Simulation summary

According to DFT-PBEsol, YCoGa [Pnma, #62] (compare: mixture) has a V_PBEsol of 17.05 Å3/atom, a PBEsol formation enthalpy ΔHf at 0 K of -0.525 eV/atom and a largest atomic magnetic moment calculated with the PBEsol functional of 0.00 Bohr magnetons.
According to DFT (r2SCAN), LaThH4 [P4/mmm, #123] has an average volume per atom of 14.3 Å3/atom.